Simulation summary

Within rev-vdW-DF2, the band of the antisymmetric C-H stretch of CH3 bonded to N (the higher in wavenumber of 2 such; 2 modes per cell) at the reacting site before the step O-H* + O-SiMe2(NMe2)* → (O)2SiMe2* + HNMe2 (earlier: SiMe2(NMe2)2 binds at O-H and loses NMe2 as HNMe2) on amorphous InGaZnO₄ with 6.9 OH/nm² (1.2 nm² supercell) (remark: not checked against measurements; one small patch, and a learned potential made the glass) is found to have an I_IR per cell (E ⊥ surface) of 2.1 km/mol.
The band of the Al-O stretch of O bonded to Al and Mo (mixed with the Mo-O stretch of O bonded to Al and Mo; one mode per cell) at the reacting site after the step MoO2Cl2 → MoO2Cl* + Cl* on AlN(101̄0), clean surface (0.9 nm² supercell) was studied in r²SCAN+rVV10 (remark: not checked against measurements; the product may have lower forms), where its I_IR per cell (E ⊥ surface) equals 12 km/mol.
The band of the skeletal bend at C bonded to O and Ru (mixed with the skeletal bend at Ru bonded to seven C and O; antisymmetric Ru-C stretch of C bonded to O and Ru; the 2nd highest in wavenumber of 3 such; one mode per cell) at the reacting site after the step O-H* + RuCpEt(CO)2 → O-Ru(C5H5)(CO)2* + C2H6 on α-cristobalite SiO2(101) with 4.9 single silanols per nm² (1.6 nm² cell) was studied in rev-vdW-DF2 (remark: not checked against measurements; the product may have lower forms), where its I_IR per cell (E ⊥ surface) equals 0.4 km/mol.
Within rev-vdW-DF2, the band of the umbrella of CH3 bonded to Pt (the higher in wavenumber of 2 such; one mode per cell) at the reacting site after the step Pt(MeCp)Me3 → C9H15Pt* + H* (Pt(MeCp)Me3 dissociates at a C-H bond of the ring's methyl) on bare Ru(0001) (1.0 nm² cell) (remark: not checked against measurements; the product may have lower forms) is found to have an I_IR per cell (E ⊥ surface) of 25 km/mol.